Simulation summary

rev-vdW-DF2 gives the reaction SiH2I2* → SiHI2* + H* on Co/Si-terminated CoSi(100) precovered with 1.9 (EtCp) per nm² (1.56 nm² cell) (remark: this method missed its lab check on clean surfaces' barriers) a reverse activation barrier from the separately adsorbed products of 0.24 eV and an energy of the transition state relative to the gas-phase reactant of -2.14 eV.
r2SCAN+rVV10//rev-vdW-DF2 predicts that SiH3Cl* dissociation to SiH3* + Cl* on the Ru/Si termination of CsCl-type RuSi(110), Si-precovered at 14.4 nm⁻² (supercell area of 0.97 nm²) (remark: the same calculation in rev-vdW-DF2 missed its lab check on clean surfaces' barriers; the surface itself rearranges) has a reverse activation barrier from the separately adsorbed products of 1.43 eV.